DFT results

1. amorphous In77Si17Ge6 oxide: r²SCAN+rVV10 (remark: a learned potential made the glass) amorphous limit of thermal conductivity (Cahill–Pohl) at room temperature 0.88 W m-1 K-1, Cahill-Pohl minimum thermal conductivity at high temperature 0.98 W m-1 K-1, longitudinal acoustic (LA) sound velocity vLA 4.93 km s⁻¹, shear wave speed 2.42 km s⁻¹